Formula  Space group  Functional  Binding energy of the lowest Q = 0 exciton [eV]  Lowest optically allowed excitonic transition energy [eV]  Refractive index at λ = 589 nm from the Bethe–Salpeter equation
tetragonal MgHF  #109  HSE06+BSE  0.976  5.474  1.751